Calculated properties

| crystal | symmetry | system | functional | distance from the Zn atom to its nearest neighbour, S (charge +2) [Å] |
|---|---|---|---|---|
| zinc-blende CdS | F-43m | interstitial Zn | DFT-HSE06 | 2.39 |